crystal; space group; case; method; formation energy [eV atom⁻¹]; measured
monoclinic LiCo5; C2/m, No. 12; -; r2SCAN meta-GGA; 0.06; -
triclinic LaBe2H7; P1, No. 1; -; r2SCAN meta-GGA; -0.33; -
Na3MoS3; C2/m; -; r2SCAN meta-GGA; -1.05; -
KLaPdO3; C2/m; -; r2SCAN meta-GGA; -2.18; -
Cr5V3O16; C2; -; r2SCAN+U; -2.26; -
triclinic P2NH3S2; P1, No. 1; -; PBE+D3; -0.22; -
LiSiBO4; I-4; -; r2SCAN+rVV10; -2.81; -
tetragonal RbLiZnS2; I-4m2, No. 119; -; DFT (PBE); -1.14; -
tetragonal K2MgSi2O6; I-42m, No. 121; -; r2SCAN meta-GGA; -2.75; -
monoclinic Sr2Lu2S5; Cm, No. 8; -; r2SCAN+rVV10; -2.39; -
trigonal AlRhTe; P-3m1, No. 164; without spin polarization; r2SCAN+rVV10; -0.32; -
LaYO3; P3m1; -; HSE06 hybrid DFT; -3.55; -
Li3CoFeO5; C2; -; r2SCAN+U; -1.77; -
monoclinic Sr3Mn2N4; C2, No. 5; -; r2SCAN+rVV10; -0.81; -
cubic Fe2CoPd; Fm-3m, No. 225; -; r2SCAN meta-GGA; -0.01; -
Gd2PdO4; I4/mmm; -; r2SCAN meta-GGA; -2.77; -
hexagonal Co2BiTe; P-6m2, No. 187; -; r2SCAN meta-GGA; 0.10; -
orthorhombic Ce2Rh3Ge5; Ibam, No. 72; -; r2SCAN meta-GGA; -0.86; -
monoclinic Cd2(CN2)Br2; C2/m, No. 12; -; r2SCAN meta-GGA; -0.42; -
ThTe; Pm-3m; -; DFT (PBE); -1.09; -
orthorhombic CsAu; Cmcm, No. 63; -; r2SCAN meta-GGA; -0.37; -
orthorhombic ordered BeSe0.6S0.4; Cmc21, No. 36; -; HSE06 hybrid DFT; -1.03; -
cubic Sr2AlSbO6; Fm-3m, No. 225; -; r2SCANh; -2.80; -
rhombohedral Sn; R-3, No. 148; -; r2SCAN meta-GGA; 0.10; Sn (gray, Fd-3m): formation enthalpy -0.5 kcal/mol (298 K)